DFT results

GaAl4N2As3 (I-4m2) | r2SCAN meta-GGA | density 4.243 g/cm³ | average distance from each atom to its closest neighbor 2.164 Å | length of lattice vector a 3.666 Å | lattice parameter c 25.07 Å | average As-site bond length (4 nearest neighbors) 2.376 Å
CaF2 (P42/mnm) | r2SCAN meta-GGA | density 2.707 g/cm³ | average distance from each atom to its closest neighbor 2.252 Å | length of lattice vector a 5.177 Å | lattice parameter c 3.575 Å | average F-site bond length (3 nearest neighbors) 2.268 Å; vs observed: CaF2 (CaF2 type, Fm-3m): density = 3.18 g/cm³
orthorhombic SrLaIr4Ge4 (Cmmm) | DFT (PBEsol) | density 11.62 g/cm³ | average distance from each atom to its closest neighbor 2.615 Å | length of lattice vector a 5.894 Å | b 10.57 Å | lattice parameter c 5.898 Å | average La-site bond length (16 nearest neighbors) 3.302 Å
AlTaGe (P4/nmm) | r2SCAN meta-GGA | density 8.884 g/cm³ | average distance from each atom to its closest neighbor 2.593 Å | length of lattice vector a 4.043 Å | lattice parameter c 6.417 Å | average Al-site bond length (9 nearest neighbors) 2.815 Å